Calculated properties

With r2SCAN+rVV10, we obtain for C-Si-N-O glass (22 at.% Si, 14 at.% N and 10 at.% O, balance C, 2.592 g/cm3) (remark: a learned potential made the glass) a Young's modulus of elasticity of 228 GPa, a mean coordination number (MCN) of 3.19, an average nearest-neighbor bond length of 1.621 angstrom, a formation energy relative to the pure elements of -0.311 eV/atom and a mean normal stress (positive in compression) of -2.0 GPa.
With r2SCAN+rVV10, we obtain for Si-H-O glass (18 at.% H and 9 at.% O, balance Si, 1.981 g/cm3) (remark: a learned potential made the glass) a Young's modulus of elasticity of 73.1 GPa, a mean coordination number (MCN) of 3.75, an average nearest-neighbor bond length of 2.279 angstrom, a formation energy relative to the pure elements of -0.151 eV/atom and a mean normal stress (positive in compression) of -1.0 GPa.
With r2SCAN+rVV10, we obtain for Si0.409C0.591:H glass (12 at.% H, 2.365 g/cm3) (remark: a learned potential made the glass) a Young's modulus of elasticity of 202 GPa, an average nearest-neighbor bond length of 1.864 angstrom, a formation energy relative to the pure elements of 0.260 eV/atom and a mean normal stress (positive in compression) of -5.9 GPa.
With r2SCAN+rVV10, we obtain for C-Si-B-O glass (38 at.% Si, 13 at.% B and 6 at.% O, balance C, 2.226 g/cm3) (remark: a learned potential made the glass) a Young's modulus of elasticity of 174 GPa, an average nearest-neighbor bond length of 1.848 angstrom, a formation energy relative to the pure elements of 0.0317 eV/atom and a mean normal stress (positive in compression) of -7.7 GPa.
With r2SCAN+rVV10, we obtain for SiB1.097C0.516N0.613 glass (2.394 g/cm3) (remark: a learned potential made the glass) a Young's modulus of elasticity of 181 GPa, an average nearest-neighbor bond length of 1.820 angstrom, a formation energy relative to the pure elements of -0.101 eV/atom and a mean normal stress (positive in compression) of -3.8 GPa.
With r2SCAN+rVV10, we obtain for Si-O-N glass (10 at.% O and 5 at.% N, balance Si, 2.353 g/cm3) (remark: a learned potential made the glass) a Young's modulus of elasticity of 117 GPa, an average nearest-neighbor bond length of 2.237 angstrom, a formation energy relative to the pure elements of -0.258 eV/atom and a mean normal stress (positive in compression) of -0.57 GPa.
With r2SCAN+rVV10, we obtain for Si0.6N0.4:H glass (25 at.% H, 2.407 g/cm3) (remark: a learned potential made the glass) a Young's modulus of elasticity of 127 GPa, an average nearest-neighbor bond length of 1.905 angstrom, a formation energy relative to the pure elements of -0.477 eV/atom and a mean normal stress (positive in compression) of 1.9 GPa.
With r2SCAN+rVV10, we obtain for SiC1.703 glass (2.116 g/cm3) (remark: a learned potential made the glass) a Young's modulus of elasticity of 153 GPa, a mean coordination number (MCN) of 3.44, an average nearest-neighbor bond length of 1.823 angstrom, a formation energy relative to the pure elements of 0.497 eV/atom and a mean normal stress (positive in compression) of -3.6 GPa.
With r2SCAN+rVV10, we obtain for Si:H glass (28 at.% H, 1.887 g/cm3) (remark: a learned potential made the glass) a Young's modulus of elasticity of 65.0 GPa, a mean coordination number (MCN) of 3.99, an average nearest-neighbor bond length of 2.354 angstrom, a formation energy relative to the pure elements of 0.204 eV/atom and a mean normal stress (positive in compression) of -0.076 GPa.
With r2SCAN+rVV10, we obtain for SiB0.1N0.15 glass (2.483 g/cm3) (remark: a learned potential made the glass) a Young's modulus of elasticity of 129 GPa, an average nearest-neighbor bond length of 2.191 angstrom, a formation energy relative to the pure elements of 0.0707 eV/atom and a mean normal stress (positive in compression) of 1.1 GPa.
Calculations on SiN1.222 glass (2.624 g/cm3) with r2SCAN+rVV10 (remark: a learned potential made the glass) yield a Young's modulus of elasticity of 209 GPa, a mean coordination number (MCN) of 3.42, an average nearest-neighbor bond length of 1.793 angstrom, a formation energy relative to the pure elements of -0.965 eV/atom and a mean normal stress (positive in compression) of -9.8 GPa.
With r2SCAN+rVV10, we obtain for SiC0.328N0.311 glass (2.745 g/cm3) (remark: a learned potential made the glass) a Young's modulus of elasticity of 214 GPa, an average nearest-neighbor bond length of 2.000 angstrom, a formation energy relative to the pure elements of -0.156 eV/atom and a mean normal stress (positive in compression) of -3.8 GPa.